| crystal | system | method | remark | result |
|---|---|---|---|---|
| an isolated pair of neutral Ar and I atoms | lowest electronic state found, head-on collision, by centre-of-mass energy | scalar-relativistic LDA | not checked against measurements | minimum approach distance at an energy of 1 eV 2.365 Å; minimum approach distance at an energy of 3 eV 2.113 Å; minimum approach distance at an energy of 10 eV 1.787 Å; minimum approach distance at an energy of 30 eV 1.473 Å; minimum approach distance at an energy of 100 eV 1.153 Å; minimum approach distance at an energy of 300 eV 0.859 Å |
| Ti + Pt system (two neutral atoms in free space) | lowest electronic state found, head-on collision, by centre-of-mass energy | scalar-relativistic ωB97M-V | not checked against measurements; lacks spin-orbit coupling, which matters here | minimum approach distance at an energy of 1 eV 1.675 Å; minimum approach distance at an energy of 3 eV 1.614 Å; minimum approach distance at an energy of 10 eV 1.481 Å; minimum approach distance at an energy of 30 eV 1.305 Å; minimum approach distance at an energy of 100 eV 1.071 Å |